r2SCAN+rVV10+SOC predicts that Pd5GeSi4 (P4/mmm, tetragonal) (fixed Ru5GeSi4 cell) (remark: doubtful) has a N(E) within ~0.2 eV of EF of 0.275 states/eV per atom.
SCAN+rVV10 gives Y2TiRh3 (P4/mmm) a N(E) within ~0.2 eV of EF of 0.575 states/eV per atom.
LDA gives CoAl (Pmmn) a N(E) within ~0.2 eV of EF of 0.875 states/eV per atom, a ⟨vF⟩ of 2.060 10⁵ m/s and a maximum local spin moment of 0.000 μ_B.
HSE12s gives WMoSn (I4/mmm) (+1% biaxial strain in the (001) plane) a N(E) within ~0.2 eV of EF of 0.235 states/eV per atom, a strain energy of 4.426 meV per atom and a mean in-plane stress (negative in compression) of 3.836 GPa.
r²SCAN gives Cu2In (C2/c, monoclinic) (-1.2% isotropic strain within the (010) plane) a N(E) within ~0.2 eV of EF of 0.273 states/eV per atom, a strain energy of 2.376 meV per atom and a mean in-plane stress (negative in compression) of -2.071 GPa.
PBEsol gives Pt3Zn (I4/mmm, tetragonal) a N(E) within ~0.2 eV of EF of 1.137 states/eV per atom and a ⟨vF⟩ of 2.593 10⁵ m/s.
PBEsol predicts that W2CuNi (Pmm2, orthorhombic) has a N(E) within ~0.2 eV of EF of 0.732 states/eV per atom and a ⟨vF⟩ of 3.420 10⁵ m/s.
HSE12 gives Ir3Zn (P-6m2) a N(E) within ~0.2 eV of EF of 0.610 states/eV per atom and a ⟨vF⟩ of 5.175 10⁵ m/s.
PBEsol predicts that NaLiAgBi (F-43m, cubic) has a N(E) within ~0.2 eV of EF of 0.051 states/eV per atom, a GH of 20.66 GPa, a Hill-averaged Young's modulus of 53.10 GPa, an elastic stiffness constant C11 of 53.64 GPa, an elastic stiffness constant C12 of 34.91 GPa and an elastic stiffness constant C44 of 34.83 GPa.
rev-vdW-DF2 gives Ag2ZnPbTe4 (I-4) a N(E) within ~0.2 eV of EF of 0.204 states/eV per atom.
HSE06 gives C15 TaV2 (Fd-3m) (+1.6% biaxial strain in the (111) plane, other dimensions held) a N(E) within ~0.2 eV of EF of 1.244 states/eV per atom, a strain energy of 9.571 meV per atom and a mean in-plane stress (negative in compression) of 6.557 GPa.
r²SCAN predicts that MgRh5 (P-62m, hexagonal) (ε_biax = +2% in the (0001) plane, all other strains zero) has a N(E) within ~0.2 eV of EF of 1.244 states/eV per atom, a strain energy of 16.14 meV per atom and a mean in-plane stress (negative in compression) of 8.479 GPa.
r²SCAN predicts that Ag2In2Se3S (Pm, monoclinic) (-1% axial strain in the [010] direction) has a N(E) within ~0.2 eV of EF of 0.041 states/eV per atom, a strain energy of 0.326 meV per atom and an axial stress under uniaxial loading (tensile positive) of -0.372 GPa.
optB88-vdW gives Zr4PdAu (P4/mmm, tetragonal) a N(E) within ~0.2 eV of EF of 0.569 states/eV per atom.
LDA (VWN) gives NbPd6Sb (P4/mmm, tetragonal) a N(E) within ~0.2 eV of EF of 0.643 states/eV per atom.
OFR2 predicts that V2CuS4 (Imm2) has a N(E) within ~0.2 eV of EF of 0.695 states/eV per atom.
optB88-vdW predicts that Zr2PdSb3 (P-4m2) has a N(E) within ~0.2 eV of EF of 0.539 states/eV per atom.
PBEsol predicts that AgPdGa (P-6m2, hexagonal) has a N(E) within ~0.2 eV of EF of 0.339 states/eV per atom, a ⟨vF⟩ of 8.921 10⁵ m/s, a GH of 42.33 GPa, a Hill-averaged Young's modulus of 115.1 GPa, an elastic stiffness constant C11 of 223.8 GPa and an elastic stiffness constant C12 of 144.8 GPa.
PBEsol gives W2Co3Al (Cmmm) a N(E) within ~0.2 eV of EF of 0.723 states/eV per atom, a GH of 118.9 GPa, a Hill-averaged Young's modulus of 310.5 GPa, a Poisson's ratio (Hill) of 0.306, an isotropic aggregate VP of 5.745 km s⁻¹ and a transverse sound velocity vt of the polycrystalline aggregate of 3.037 km s⁻¹.
r2SCAN+rVV10 gives Rb2MoI4Br2 (I4/mmm, tetragonal) a N(E) within ~0.2 eV of EF of 0.460 states/eV per atom, a spin polarization ratio near the Fermi energy of 99.44 % and a maximum local spin moment of 1.709 μ_B.
r²SCAN gives V2MoPd (P4/nmm, tetragonal) a N(E) within ~0.2 eV of EF of 0.700 states/eV per atom.
MS1 gives CaZnAl (F-43m, cubic) a N(E) within ~0.2 eV of EF of 0.882 states/eV per atom and a ⟨vF⟩ of 3.565 10⁵ m/s.
r²SCAN predicts that Ni2GaSi (P4/mmm) has a N(E) within ~0.2 eV of EF of 0.236 states/eV per atom, a ⟨vF⟩ of 8.094 10⁵ m/s, a polarization-averaged intraband plasma energy of 6.218 eV, an intraband plasma frequency ωp (E ∥ ab) of 6.696 eV, an intraband plasma frequency ωp (E ∥ c) of 5.132 eV and a ρ × λ (directional average) of 11.02 10⁻¹⁶ Ω m².
r2SCAN+rVV10 gives TiPdP (P-62m) (on the lattice of ScPdP) a N(E) within ~0.2 eV of EF of 0.899 states/eV per atom.
HSE06 gives Cu4ZnAl (C2/m) (-1.5% biaxial strain in the (100) plane) a N(E) within ~0.2 eV of EF of 0.221 states/eV per atom, a strain energy of 4.109 meV per atom and a mean in-plane stress (negative in compression) of -3.257 GPa.
optB88-vdW predicts that Sc4GeSe2S (P2/m) has a N(E) within ~0.2 eV of EF of 0.436 states/eV per atom.
r²SCAN gives VMo2CrO6 (R3, rhombohedral) (at 6 gigapascals) a N(E) within ~0.2 eV of EF of 0.426 states/eV per atom.
rev-vdW-DF2 gives LaZrPt2Ge2 (P-3m1, trigonal) a N(E) within ~0.2 eV of EF of 0.518 states/eV per atom.
HSE06 predicts that TiW3 (Immm) (on the lattice of TiCr3) has a N(E) within ~0.2 eV of EF of 0.403 states/eV per atom and a ⟨vF⟩ of 7.887 10⁵ m/s.
r²SCAN gives Pt3IrSi2 (Cm, monoclinic) a N(E) within ~0.2 eV of EF of 0.179 states/eV per atom, a polarization-averaged intraband plasma energy of 5.919 eV and a ρ × λ (directional average) of 16.52 10⁻¹⁶ Ω m².
HSE06 predicts that AlNb2C2 (Immm) (on the lattice of ZrNb2C2) has a N(E) within ~0.2 eV of EF of 0.392 states/eV per atom.
optB88-vdW predicts that RuNiIr (I4mm, tetragonal) (fixed RuNiCu cell) has a N(E) within ~0.2 eV of EF of 1.320 states/eV per atom and a ⟨vF⟩ of 3.789 10⁵ m/s.